{"compound": "the gas-phase reaction Hf(N(CH3)2)3Cp + HOSiH2OSiH2OH → Hf(OSiH2OSiH2OH)(N(CH3)2)2Cp + HN(CH3)2", "system": "second reactant: a molecular model of a pair of neighbouring silanols; surface modeled: silica", "method": "ωB97X-D3(BJ)", "entropy of the singlet transition state relative to the separated reactants at 298 K and 1 bar [J/(mol K)]": -249.9, "ΔE_ZPE (singlet TS minus separated reactants) [kJ mol⁻¹]": 11.7}
{"compound": "the gas-phase insertion GeH4 + SiCl2 → GeH3SiHCl2", "method": "ωB97X-D3(BJ)", "entropy of the singlet transition state relative to the separated reactants at 298 K and 1 bar [J/(mol K)]": -135.9, "ΔE_ZPE (singlet TS minus separated reactants) [kJ mol⁻¹]": 2.5}
{"compound": "the gas-phase reaction Hf(CH3)2Cp2 + SiF(OH)(OSiH3)2 → Hf(OSiF(OSiH3)2)(CH3)2Cp + CpH", "system": "second reactant: a molecular model of a silanol beside a fluoride; surface modeled: silica", "method": "ωB97X-D3(BJ)", "entropy of the singlet transition state relative to the separated reactants at 298 K and 1 bar [J/(mol K)]": -215.6, "ΔE_ZPE (singlet TS minus separated reactants) [kJ mol⁻¹]": -10.4}
{"compound": "homogeneous gas-phase protolytic reaction between SiH2Cl2 and N2H4 producing SiH2ClNHNH2 and HCl", "method": "ωB97X-D3(BJ)", "entropy of the singlet transition state relative to the separated reactants at 298 K and 1 bar [J/(mol K)]": -158.5, "ΔE_ZPE (singlet TS minus separated reactants) [kJ mol⁻¹]": -4.4}
{"compound": "MoCl4 + SiH2Cl2 → Mo(SiHCl2)Cl3 + HCl (silylation, gas phase)", "method": "ωB97X-D3(BJ) (ωB97X-V for some structures)", "entropy of activation along the spin-triplet route from free reactants at 298 K (1 bar standard state) [J/(mol K)]": -152.8, "zero-point vibrational energy (ZPVE) contribution to the enthalpy of activation from the isolated reactants on the triplet surface [kJ mol⁻¹]": -6.1}
{"compound": "metathesis reaction Al(C2H5)3 + SiH2Cl2 → Al(C2H5)2Cl + SiH2ClCH2CH3 in the gas phase", "method": "ωB97X-D3(BJ)", "entropy of the singlet transition state relative to the separated reactants at 298 K and 1 bar [J/(mol K)]": -203.1, "ΔE_ZPE (singlet TS minus separated reactants) [kJ mol⁻¹]": 9.9}
{"compound": "addition channel of the gas-phase MoO2F2 + HCl reaction leading to MoO(OH)ClF2", "method": "ωB97X-D3(BJ)", "entropy of the singlet transition state relative to the separated reactants at 298 K and 1 bar [J/(mol K)]": -143.6, "ΔE_ZPE (singlet TS minus separated reactants) [kJ mol⁻¹]": 1.3}
{"compound": "gas-phase reaction Ru(cyclo[CHCHCHCHN])(EtCp) + Si(OH)4 → Ru(cyclo[CHCHCHCHN])(OSi(OH)3) + EtCpH", "system": "second reactant: a molecular model of a silanol, in a model with no Si-H; surface modeled: silica; EtCpH: 1-ethylcyclopentadiene", "method": "ωB97X-D3(BJ)", "entropy of the singlet transition state relative to the separated reactants at 298 K and 1 bar [J/(mol K)]": -187.9, "ΔE_ZPE (singlet TS minus separated reactants) [kJ mol⁻¹]": -8.7}
{"compound": "the gas-phase reaction HfCpCl3 + cyclo[NHSiH2NHSiH2] → Hf(cyclo[NSiH2NHSiH2])CpCl2 + HCl", "system": "second reactant: a molecular model of a silazane ring of two Si; surface modeled: silicon nitride", "method": "ωB97X-D3(BJ)", "remark": "a structure keeps a stray imaginary mode", "entropy of the singlet transition state relative to the separated reactants at 298 K and 1 bar [J/(mol K)]": -181.7, "ΔE_ZPE (singlet TS minus separated reactants) [kJ mol⁻¹]": -10.3}
{"compound": "gas-phase addition MoO2(acac)2 + H2 → MoH(O)(acac)2(OH)", "system": "acac: acetylacetonate", "method": "ωB97X-D3(BJ)", "entropy of the singlet transition state relative to the separated reactants at 298 K and 1 bar [J/(mol K)]": -127.4, "ΔE_ZPE (singlet TS minus separated reactants) [kJ mol⁻¹]": 14.0}
{"compound": "TiBr4 + Si2H6 → Ti(SiH3)Br3 + SiH3Br (silylation, gas phase)", "method": "ωB97X-D3(BJ)", "entropy of the singlet transition state relative to the separated reactants at 298 K and 1 bar [J/(mol K)]": -166.2, "ΔE_ZPE (singlet TS minus separated reactants) [kJ mol⁻¹]": 6.6}
{"compound": "the gas-phase reaction CoCp(CO) + Si(NH2)(OSiH3)3 → CoH(NHSi(OSiH3)3)Cp(CO)", "system": "second reactant: a molecular model of an amino group on oxide; surface modeled: silicon oxynitride", "method": "ωB97X-D3(BJ)", "entropy of activation along the spin-triplet route from free reactants at 298 K (1 bar standard state) [J/(mol K)]": -200.8, "zero-point vibrational energy (ZPVE) contribution to the enthalpy of activation from the isolated reactants on the triplet surface [kJ mol⁻¹]": -9.7}